DFT results

MS-B86bl gives substitutional Sc on the Ta site in TiTaV2Ge2 (space group P4mm) (1 out of 4) (remark: doubtful: it includes the strain energy of another functional's geometry) a ΔE_sub of -0.60 eV.

r2SCAN+SOC gives Pt substituting for Pd in Y3IrPd2Al3 (space group P31m) (1 in 6) a ΔE_sub of -0.91 eV.

PET-OMat-S (machine-learned potential) predicts that substitutional Sb on the Si site in wurtz-kesterite copper zinc silicon sulfide (1 out of 4) has a ΔE_sub of 2.31 eV.

r2SCAN meta-GGA gives substitutional Br on the O site (site 3 of 3) in MgSeO4 (magnesium selenate) (space group Pnma) (1 out of 32) a ΔE_sub of 3.56 eV.

MACE-MPA-0 (machine-learned potential) predicts that Hf substituting for Er in ErAuCu4 (space group F-43m) (1 in 4) has a ΔE_sub of 0.52 eV.

HSE06 hybrid DFT predicts that substitutional Ir on the Co site in Y2Ru3CoSi4 (space group P-4m2) (1 out of 4) has a ΔE_sub of -1.84 eV.

r2SCAN meta-GGA predicts that substitutional vanadium on the Ti site in TiNbCo6 (space group Fm-3m) (1 out of 4) has a ΔE_sub of 0.42 eV.

DFT-LDA gives substitutional Sc on the Ca site in CaCu3S3 (space group R-3) (1 out of 8) (remark: doubtful: it includes the strain energy of another functional's geometry) a ΔE_sub of -0.52 eV.